Computed values

| Crystal | Space group | Theory | Remark | Formation energy per atom [eV/atom] |
|---|---|---|---|---|
| Co₂Ni₂SiGe₃ | No. 6 | r2SCAN | doubtful: it includes the strain energy of another functional's geometry | -0.25 |